Computed values

At the DFT (r2SCAN) level, Au2InAl3 in P-4m2, no. 115 shows a ρλ along the c-axis of 11.47 10⁻¹⁶ Ω m².
At the DFT (r2SCAN) level, Sc3ZrSn2 in P-4m2 shows a ρλ along the c-axis of 35.85 10⁻¹⁶ Ω m².